Computed values

Formula  Space group  Method  Result
delafossite CuRhO₂  R-3m, No. 166  Boltzmann equation in r²SCAN+U  proportion of κ_lat due to intermode phonon tunnelling at room temperature (Boltzmann transport, r²SCAN+U) 0.10 %; lattice thermal conductivity anisotropy κ_max/κ_min at room temperature (r2SCAN+U, BTE) 1.14; κ_lat along the lowest-conductivity axis (T = 300 K, BTE, r²SCAN+U) 64.20 W/mK; mean phonon Γ/ω (r2SCAN+U, 300 K) 0.6 %; r2SCAN+U direction-averaged lattice thermal conductivity κL at room temperature 70.01 W/mK
Ni₂FePdO₆ (nickel iron palladium oxide)  R3, No. 146  Boltzmann equation in r²SCAN+U  proportion of κ_lat due to intermode phonon tunnelling at room temperature (Boltzmann transport, r²SCAN+U) 2.00 %; mean phonon Γ/ω at room temperature (r2SCAN+U BTE) 1.20 %
MnAs₂O₆  P-31m, No. 162  Boltzmann equation in r²SCAN+U  proportion of κ_lat due to intermode phonon tunnelling at room temperature (Boltzmann transport, r²SCAN+U) 2.00 %; mean phonon Γ/ω at room temperature (r2SCAN+U BTE) 1.02 %
Mg₂CoV₂O₈ (magnesium cobalt vanadium oxide)  Cmce, No. 64  Boltzmann equation in r²SCAN+U  proportion of κ_lat due to intermode phonon tunnelling at room temperature (Boltzmann transport, r²SCAN+U) 7.00 %; mean phonon Γ/ω at room temperature (r2SCAN+U BTE) 1.60 %
K2Ni3Ge5O14  P-1  Boltzmann equation in r²SCAN+U  proportion of κ_lat due to intermode phonon tunnelling at room temperature (Boltzmann transport, r²SCAN+U) 27.63 %; mean phonon Γ/ω (r2SCAN+U, 300 K) 4.6 %
Mg₂MnWO₆ (magnesium manganese tungsten oxide)  R3, No. 146  Boltzmann equation in r²SCAN+U  proportion of κ_lat due to intermode phonon tunnelling at room temperature (Boltzmann transport, r²SCAN+U) 5.21 %; mean phonon Γ/ω (r2SCAN+U, 300 K) 2.0 %
β-ZnMoO₄  -  Boltzmann equation in r²SCAN+U  proportion of κ_lat due to intermode phonon tunnelling at room temperature (Boltzmann transport, r²SCAN+U) 11.42 %; maximum-to-minimum directional phonon thermal conductivity ratio at room temperature from r²SCAN+U 2.91; smallest principal value of the r2SCAN+U lattice thermal conductivity tensor at room temperature 1.97 W/mK; mean phonon Γ/ω (r2SCAN+U, 300 K) 3.0 %; κl,avg (300 K, phonon BTE, r2SCAN+U) 3.80 W/mK
double perovskite Ba₂MnMoO₆  -  Boltzmann equation in r²SCAN+U  proportion of κ_lat due to intermode phonon tunnelling at room temperature (Boltzmann transport, r²SCAN+U) 9.84 %; mean phonon Γ/ω at room temperature (r2SCAN+U BTE) 2.89 %
alpha-Cu₃V₂O₈  P-1, No. 2  Boltzmann equation in r²SCAN+U  proportion of κ_lat due to intermode phonon tunnelling at room temperature (Boltzmann transport, r²SCAN+U) 14.58 %; mean phonon Γ/ω at room temperature (r2SCAN+U BTE) 4.07 %
BiMn2O6  P-31m  Boltzmann equation in r²SCAN+U  proportion of κ_lat due to intermode phonon tunnelling at room temperature (Boltzmann transport, r²SCAN+U) 4.45 %; mean phonon Γ/ω at room temperature (r2SCAN+U BTE) 0.93 %
CuAu₂RuO₄ (copper gold ruthenium oxide)  P2/m, No. 10  Boltzmann equation in r²SCAN+U  proportion of κ_lat due to intermode phonon tunnelling at room temperature (Boltzmann transport, r²SCAN+U) 3.00 %; mean phonon Γ/ω (r2SCAN+U, 300 K) 2.1 %
Mg₆NiO₈ (magnesium nickel oxide)  Fm-3m, No. 225  Boltzmann equation in r²SCAN+U  proportion of κ_lat due to intermode phonon tunnelling at room temperature (Boltzmann transport, r²SCAN+U) 4.00 %; lattice thermal conductivity anisotropy κ_max/κ_min at room temperature (r2SCAN+U, BTE) 1.00; κ_lat along the lowest-conductivity axis (T = 300 K, BTE, r²SCAN+U) 20.51 W/mK; mean phonon Γ/ω at room temperature (r2SCAN+U BTE) 0.70 %; r2SCAN+U direction-averaged lattice thermal conductivity κL at room temperature 20.51 W/mK
La₄MgMo₂O₁₂ (lanthanum magnesium molybdenum oxide)  P-1, No. 2  Boltzmann equation in r²SCAN+U  proportion of κ_lat due to intermode phonon tunnelling at room temperature (Boltzmann transport, r²SCAN+U) 18.16 %; mean phonon Γ/ω (r2SCAN+U, 300 K) 4.0 %
Li₂BaMnV₂O₈  P-3, No. 147  Boltzmann equation in r²SCAN+U  proportion of κ_lat due to intermode phonon tunnelling at room temperature (Boltzmann transport, r²SCAN+U) 11.00 %; mean phonon Γ/ω (r2SCAN+U, 300 K) 2.3 %
SrMnO₂Br  Cmcm, No. 63  Boltzmann equation in r²SCAN+U  proportion of κ_lat due to intermode phonon tunnelling at room temperature (Boltzmann transport, r²SCAN+U) 4.34 %; mean phonon Γ/ω at room temperature (r2SCAN+U BTE) 1.98 %
double perovskite Ba₂NiWO₆  -  Boltzmann equation in r²SCAN+U  proportion of κ_lat due to intermode phonon tunnelling at room temperature (Boltzmann transport, r²SCAN+U) 4.61 %; mean phonon Γ/ω at room temperature (r2SCAN+U BTE) 1.39 %